crystal; space group; case; measured; theory; remark; result
ullmannite-type IrSbSe; P213; -; -; evGW0@r2SCAN; -; "calculated largest Eg near the Fermi energy 1.470 eV; calculated ε(lowest unoccupied) − ε(highest occupied) 1.470 eV"
rhombohedral Li2MgCoF6; R3, rhombohedral; V_{Li}^0 (3-fold site), 40-atom host supercell; -; r2SCAN+rVV10; -; "calculated largest Eg near the Fermi energy 1.574 eV; calculated ε(lowest unoccupied) − ε(highest occupied) 0.000 eV"
rhombohedral Ge5SSe3Te; R3m, rhombohedral; Ga_{Ge} (next to 3 S), site fraction 1/20; -; BEEF-vdW; -; "calculated largest Eg near the Fermi energy 0.378 eV; calculated ε(lowest unoccupied) − ε(highest occupied) 0.000 eV"
KAuBr6; P-1; Ba substituting for K, 1 in 4; -; PBEsol; -; "calculated largest Eg near the Fermi energy 1.092 eV; calculated ε(lowest unoccupied) − ε(highest occupied) 0.000 eV"
tetragonal SrHfO3; I4/mcm; -; SrHfO3 (cubic perovskite, Pm-3m): band gap = 6.1 eV; GW (G₀W₀@r2SCAN); -; "calculated largest Eg near the Fermi energy 5.995 eV; calculated ε(lowest unoccupied) − ε(highest occupied) 5.995 eV"
HfSn4SSe9; -; Al_{Sn} (site 2 of 4) in a sheet, Al doping level: 12.5%; -; MGGAC; -; "calculated largest Eg near the Fermi energy 0.933 eV; calculated ε(lowest unoccupied) − ε(highest occupied) 0.000 eV"
orthorhombic Ag2SiS3; Cmc2_1, orthorhombic; Fe_{Si}, site fraction 1/6; -; HSE06; doubtful: the moment doesn't fit the electron count, so bands are partly filled on this k-mesh; "calculated largest Eg near the Fermi energy 1.620 eV; calculated ε(lowest unoccupied) − ε(highest occupied) 0.000 eV; net spin magnetic moment per cell 4.506 μB; highest spin magnetic moment among all atomic sites 3.751 μB"
CaZnO2; Pnma; Bi substituting for Ca, 1 in 8; -; r2SCAN; -; "calculated largest Eg near the Fermi energy 2.664 eV; calculated ε(lowest unoccupied) − ε(highest occupied) 0.000 eV"
hexagonal CsAlF4; P-62m, hexagonal; Si_{Al}, site fraction 1/6; -; PBEsol; -; "calculated largest Eg near the Fermi energy 6.601 eV; calculated ε(lowest unoccupied) − ε(highest occupied) 0.000 eV"
LiIO3; P3; Cd substituting for Li, 1 in 6; undoped LiIO3 (P63): band gap = 4.0 eV (298 K); HSEsol; -; "calculated largest Eg near the Fermi energy 4.404 eV; calculated ε(lowest unoccupied) − ε(highest occupied) 0.150 eV; net spin magnetic moment per cell 0.993 μB; highest spin magnetic moment among all atomic sites 0.060 μB"
CdZn2SeTe2; C222; neutral Se-on-Te antisite, 24-atom cell; -; evGW@r2SCAN; -; "calculated largest Eg near the Fermi energy 0.770 eV; calculated ε(lowest unoccupied) − ε(highest occupied) 0.770 eV"
monoclinic BaAg2SiSe2Te2; C2, monoclinic; V_{Ba}^0, 32-atom host supercell; -; r2SCAN; -; "calculated largest Eg near the Fermi energy 0.979 eV; calculated ε(lowest unoccupied) − ε(highest occupied) 0.000 eV"